Simulation summary

compound	space group	case	method	remark	ω_harm [cm⁻¹]
monoclinic HfO2	P21/c	In on Hf's site next to N on O's site, charge +4, at a 3-fold site of O, C1 symmetry, local vibrational mode: the 3rd highest of 3	PBEsol at r2SCAN's lattice	its lab check passed, but had no case like this; the structure may be metastable in r2SCAN	867